AgMgGaSe3 [Cm, no. 8] by DFT-HSE06 → N_v*K* for holes (HSE06) 3.9, HSE06 hole effective mass along the lightest direction 0.30 m0, HSE06 hole effective mass along the heaviest direction 10.75 m0, minimum vertical separation between the two highest valence bands near the VBM (HSE06) 0.58 eV, assured hole Fermi surface complexity factor (HSE06) 3.4, assured HSE06 hole DOS effective mass 1.73 m0
K2PbIn2O6 [C2/m, no. 12] by DFT-r2SCAN → cell volume per atom 16.1 Å^3/atom
delta-FeAl3Si2(001) slab [Pbcn, no. 60], without spin polarization by DFT-r2SCAN → γ_surf 1.43 J m⁻²
CuHf4N3 [R-3m, no. 166] by DFT-r2SCAN → bulk modulus B 207 GPa